{"compound": "single Bi atom on free-standing monolayer 1H-MoTe2 with a single Mo vacancy", "system": "where it lands, in a periodic sheet of 62 atoms", "method": "r²SCAN+rVV10", "HOMO energy relative to the vacuum level on the atom's side [eV]": -4.59, "energy of the lowest unoccupied state referenced to the atom-side vacuum level [eV]": -4.18}
{"compound": "single Ag atom on freestanding pristine monolayer 1T-ZrS2", "system": "where it lands, in a periodic sheet of 48 atoms", "method": "HSE06+rVV10 on r²SCAN+rVV10 geometries", "remark": "the spin state depends on the k-mesh", "HOMO energy relative to the vacuum level on the atom's side [eV]": -5.03, "energy of the lowest unoccupied state referenced to the atom-side vacuum level [eV]": -4.77}
{"compound": "one V atom on a free-standing trigonal-prismatic (1H) MoSe2 monolayer lacking one Se atom in the upper face and the Se atom directly beneath it", "system": "where it lands, in a periodic sheet of 79 atoms", "method": "r²SCAN+rVV10", "HOMO energy relative to the vacuum level on the atom's side [eV]": -5.05, "energy of the lowest unoccupied state referenced to the atom-side vacuum level [eV]": -4.20}
{"compound": "individual Al atom on a free-standing 1H-MoS2 monolayer in which O occupies one S site of the upper S plane", "system": "where it lands from above, in a periodic sheet of 81 atoms", "method": "r²SCAN+rVV10", "remark": "the spin state depends on the k-mesh", "HOMO energy relative to the vacuum level on the atom's side [eV]": -4.46, "energy of the lowest unoccupied state referenced to the atom-side vacuum level [eV]": -4.36}
{"compound": "isolated Au atom on substrate-free 1T-HfS2 single layer with a cross-layer S vacancy pair on nearest-neighbour top and bottom sites", "system": "where it lands, in a periodic sheet of 46 atoms", "method": "r²SCAN+rVV10", "HOMO energy relative to the vacuum level on the atom's side [eV]": -4.97, "energy of the lowest unoccupied state referenced to the atom-side vacuum level [eV]": -4.86}
{"compound": "free-standing monolayer h-BN with a divacancy", "system": "in a periodic sheet of 70 atoms", "method": "r²SCAN+rVV10", "E_HOMO vs. vacuum [eV]": -6.04, "lowest unoccupied level relative to vacuum [eV]": -4.43}
{"compound": "one Ag atom on free-standing monolayer 1H-MoS2 with a 21.8° tilt boundary of pentagons and heptagons, with Mo-Mo bonds", "system": "where it lands, in a periodic sheet of 120 atoms", "method": "HSE06+rVV10 on r²SCAN+rVV10 geometries", "remark": "the cell has a second, opposite boundary", "HOMO energy relative to the vacuum level on the atom's side [eV]": -5.62, "energy of the lowest unoccupied state referenced to the atom-side vacuum level [eV]": -5.00}
{"compound": "one Cu adatom on free-standing monolayer 1H-MoS2 with a 21.8° pentagon-heptagon tilt boundary containing S-S bonds", "system": "where it lands, in a periodic sheet of 120 atoms", "method": "r²SCAN+rVV10", "remark": "the cell has a second, opposite boundary", "HOMO energy relative to the vacuum level on the atom's side [eV]": -5.50, "energy of the lowest unoccupied state referenced to the atom-side vacuum level [eV]": -5.44}
{"compound": "one Cu atom on free-standing monolayer 1H-WS2 with a vacancy of one W and all its six S neighbours", "system": "where it lands, in a periodic sheet of 74 atoms", "method": "r²SCAN+rVV10", "HOMO energy relative to the vacuum level on the atom's side [eV]": -5.68, "energy of the lowest unoccupied state referenced to the atom-side vacuum level [eV]": -5.49}
{"compound": "individual W atom on a free-standing 1H-MoS2 membrane with a defect cut from its upper face by removing one Mo and three S atoms bonded to it", "system": "where it lands from above, in a periodic sheet of 77 atoms", "method": "r²SCAN+rVV10", "HOMO energy relative to the vacuum level on the atom's side [eV]": -5.83, "energy of the lowest unoccupied state referenced to the atom-side vacuum level [eV]": -5.32}
{"compound": "Nb/1H-MoS2 free-standing monolayer with two adjacent top-face S monovacancies (one Nb atom)", "system": "where it lands from above, in a periodic sheet of 79 atoms", "method": "HSE06+rVV10 on r²SCAN+rVV10 geometries", "HOMO energy relative to the vacuum level on the atom's side [eV]": -5.56, "energy of the lowest unoccupied state referenced to the atom-side vacuum level [eV]": -4.53}
{"compound": "one Pd atom on a free-standing trigonal-prismatic (1H) MoS2 monolayer lacking one S atom in the upper face and the S atom directly beneath it", "system": "where it lands, in a periodic sheet of 79 atoms", "method": "r²SCAN+rVV10", "HOMO energy relative to the vacuum level on the atom's side [eV]": -5.91, "energy of the lowest unoccupied state referenced to the atom-side vacuum level [eV]": -4.63}
{"compound": "one Au atom on free-standing monolayer 1T-SnS2 with one S vacancy in the upper face", "system": "where it lands from above, in a periodic sheet of 47 atoms", "method": "r²SCAN+rVV10", "remark": "the spin state depends on the k-mesh", "HOMO energy relative to the vacuum level on the atom's side [eV]": -5.17, "energy of the lowest unoccupied state referenced to the atom-side vacuum level [eV]": -5.05}
{"compound": "single Cr atom on freestanding 1T-HfS2 monolayer with one S vacancy in the top S layer", "system": "where it lands from above, in a periodic sheet of 47 atoms", "method": "r²SCAN+rVV10", "HOMO energy relative to the vacuum level on the atom's side [eV]": -4.88, "energy of the lowest unoccupied state referenced to the atom-side vacuum level [eV]": -4.78}
{"compound": "isolated K atom on substrate-free 1T-SnS2 single layer with a cross-layer S vacancy pair on nearest-neighbour top and bottom sites", "system": "where it lands, in a periodic sheet of 46 atoms", "method": "HSE06+rVV10 on r²SCAN+rVV10 geometries", "HOMO energy relative to the vacuum level on the atom's side [eV]": -5.02, "energy of the lowest unoccupied state referenced to the atom-side vacuum level [eV]": -4.25}
{"compound": "one Hf atom on free-standing pristine monolayer 1H-MoS2", "system": "where it lands, in a periodic sheet of 81 atoms", "method": "r²SCAN+rVV10", "HOMO energy relative to the vacuum level on the atom's side [eV]": -4.42, "energy of the lowest unoccupied state referenced to the atom-side vacuum level [eV]": -4.08}